Simulation summary

Boltzmann equation in r2SCAN, with S's mass set to 79 predicts that Li$_{2}$EuGeS$_{4}$ [I$\bar{4}$2m, No. 121] (temperature: 300, mass of: S, mass: 79.0) (remark: without scattering by spins) has a r2SCAN lattice thermal conductivity κ$_{lat}$ in the b direction at 300 K from the Boltzmann transport equation with one element's mass altered of 2.75 W m-1 K-1 and a κ$_{ph}$ ∥ c (300 K, phonon BTE, DFT-r2SCAN, modified mass for one element) of 2.07 W m-1 K-1. HSE06 predicts that ZnGaAlS$_{4}$ [I$\bar{4}$, No. 82] has a formation energy per atom of -1.0 eV/atom. r2SCAN+rVV10 predicts that HgZnSe$_{2}$ [R3m, No. 160] has a ρ$_{calc}$ of 6.89 g/cm³, an energy above the convex hull of competing phases of 43 meV atom⁻¹ and a crystal binding energy relative to isolated atoms of 2.46 eV/atom. r2SCAN predicts that the (013) TiW$_{3}$ surface [Immm, No. 71] has a surface energy of 3.4 J/m^2.